| crystal | symmetry | case | method | remark | result |
|---|---|---|---|---|---|
| Ag2SiTe3 | Cmc21 | (010) surface, 7.6 Å film | HSE12s | doubtful: it includes the strain energy of another functional's geometry | E_surf 0.17 J m⁻² |
| InGeGaTe3 | Fmm2, #42 | - | HSE06 | - | volume per atom 28.0 Å³ per atom |
| glaserite-type Mo2NaCs3O8 | - | neutral missing cesium atom (VCs) (6-fold site), 28-atom cell | PBEsol | - | calculated width of the largest electronic gap close to E_F 4.514 eV; calculated energy separation between the highest filled and lowest empty states 0.000 eV |
| GaB2As2Sb | Imm2, #44 | (100)-oriented surface, 5.3 Å film | LDA | - | electronic density of states near the Fermi level (within about 0.2 eV) 0.148 states/eV per atom |
| ordered In0.5Ga0.5Te | P-3m1, #164 | nanosheet, 2 layers | HSE06+D3 | - | calculated smallest direct gap 1.655 eV |
| Ag8Ge | - | thin (100)-oriented layer, about 9 Å thick | PBEsol | - | lattice constant a 4.053 Å; unit cell dimension b 8.610 Å; avg. NN distance r_NN 2.777 Å; geometric thickness (center to center of the outermost atoms) 6.991 Å |
| Be2Si2P3As | C2 | Te substituting for As, 1 in 6 | r2SCAN+D3(BJ) | - | substitution energy 1.60 eV |
| SrCuP | P-6m2 | - | r2SCAN | - | volume per atom 20.8 Å³ per atom |